r²SCAN gives a Zn atom (bonded to 4 O; 3.45 Å from the defect) at an O vacancy (charge 0; the missing O was bonded to 2 In and 2 Zn; nearest metals In at 1.7 Å, Zn at 1.8 Å, In at 2.4 Å, Ga at 3.0 Å and Zn at 3.5 Å) in glassy InGaZnO4 (remark: not checked against measurements; a learned potential made the glass; includes a lasting rearrangement of the glass; with the core hole its sign may differ) a Zn 1s binding energy shift without final-state effects, relative to the Zn average in the defect-free film of 0.23 eV and a defect-induced initial-state shift in the Zn 1s binding energy of the same atom of -0.12 eV.

r²SCAN gives a Zn atom (bonded to 4 O; to 5 O without the defect; 2.18 Å from the defect) at an O vacancy holding one H (charge -1; as H on metal; the missing O was bonded to 1 In, 1 Ga and 2 Zn; nearest metals In at 1.7 Å, In at 2.1 Å, Zn at 2.2 Å, Ga at 2.7 Å and Zn at 3.2 Å) in amorphous 1:1:2 indium-gallium-zinc oxide (remark: not checked against measurements; a learned potential made the glass; metals trap two of the electrons, and in HSE06 such forms are almost never as stable as charge +1; includes a lasting rearrangement of the glass; without the cell's charged background, about 0.2 eV higher per unit of positive charge; with the core hole its sign may differ) a Zn 1s binding energy shift without final-state effects, relative to the Zn average in the defect-free film of 0.33 eV and a defect-induced initial-state shift in the Zn 1s binding energy of the same atom of 0.57 eV.

r²SCAN predicts that a Zn atom (bonded to 4 O; 3.69 Å from the defect) at an O vacancy (charge +2; the missing O was bonded to 1 In and 3 Zn; nearest metals In at 2.1 Å, Zn at 2.3 Å, Zn at 2.7 Å, Zn at 3.1 Å and Zn at 3.2 Å) in amorphous In-Zn oxide (In:Zn = 1:3) (remark: not checked against measurements; a learned potential made the glass; without the cell's charged background, about 0.2 eV higher per unit of positive charge; with the core hole its sign may differ) has a Zn 1s binding energy shift without final-state effects, relative to the Zn average in the defect-free film of 0.53 eV and a defect-induced initial-state shift in the Zn 1s binding energy of the same atom of 0.40 eV.

r²SCAN gives a Zn atom (bonded to 4 O; 3.23 Å from the defect) at an O vacancy holding one H (charge -1; as H on metal; the missing O was bonded to 2 In and 1 Zn; nearest metals In at 1.6 Å, In at 1.8 Å, Zn at 2.3 Å, In at 3.2 Å and In at 3.3 Å) in amorphous In-Zn oxide (In:Zn = 1:1) (remark: not checked against measurements; a learned potential made the glass; the structure isn't a minimum in HSE06; it may ionize in a larger cell; metals trap two of the electrons, and in HSE06 such forms are almost never as stable as charge +1; without the cell's charged background, about 0.2 eV higher per unit of positive charge; with the core hole its sign may differ) a Zn 1s binding energy shift without final-state effects, relative to the Zn average in the defect-free film of 0.06 eV and a defect-induced initial-state shift in the Zn 1s binding energy of the same atom of 0.16 eV.